Formula  Case  Functional  Remark  Result
a free-standing (110) film of 6 cation layers cut from tetragonal (P42/nmc) ZrO2  indexed on a 3.6 × 3.6 × 5.2 Å cell, in-plane lattice relaxed, with areas as cut, bare  HSE06 on r²SCAN+rVV10 geometries  this method missed its lab check; the k-mesh can miss a band edge  ionisation potential from the bulk valence band maximum averaged over the two faces 8.94 eV
a free-standing (111) film of 2 cation layers cut from monoclinic (P21/c) HfO2  bare  r²SCAN+rVV10  the same calculation in HSE06 missed its lab check; the k-mesh can miss a band edge  ionisation potential from the bulk valence band maximum averaged over the two faces 7.34 eV
free-standing Hf0.5Zr0.5O2 slab (parent phase: monoclinic P21/c, orientation: (111), cation layers: 5)  Hf and Zr planes interleaved one by one, top and bottom faces each gaining 4 O as peroxide per 49 Å² cell  r²SCAN+rVV10  the same calculation in HSE06 missed its lab check; the k-mesh can miss a band edge  ionisation energy from the bulk band edge (face with the higher vacuum level) 8.40 eV; IP (bulk VBM, lower-vacuum-level side) 8.25 eV
isolated slab of 6 cation layers cleaved from bulk brookite TiO2 parallel to (100)  hkl in the 9.2 × 5.4 × 5.1 Å cell setting, O → 2 F substitution at a coverage of 1 per 28 Å² on each surface  r²SCAN+rVV10  not checked against measurements; the k-mesh can miss a band edge  mean IE of the two faces 8.79 eV; electron affinity E_vac − E_C (avg. of both sides) 6.01 eV; theoretical E_gap (counting any surface states) 2.78 eV